Computed values

We ran SCAN+rVV10 on a Ge substitutional on Al (site 2 of 3) in Al3Ga2N2P3 (P1, triclinic) (on 1 of 9 sublattice sites) (remark: doubtful: it includes the strain energy of another functional's geometry) and found that its energy of substitution is 2.38 eV. We ran DFT (r2SCAN) on a neutral vacant Pt site in SnPdPtRh (Pmmm, orthorhombic) (32-atom supercell, referenced to the pure elements) and found that its E_f is 1.29 eV. We ran DFT (PBEsol) on a Zr substitutional on Hf (3-fold site) in Co2Hf5Sb (Fmmm, orthorhombic) (on 1 of 20 sublattice sites) (remark: doubtful: it relaxed to a cell whose proportions differ from the given one's by over 8%) and found that its energy of substitution is -0.08 eV. We ran rVV10 on a W substitutional on Mo (next to 4 S and 2 Se) in VMo3S4Se4 (Imm2, orthorhombic) (on 1 of 6 sublattice sites) and found that its energy of substitution is 0.26 eV.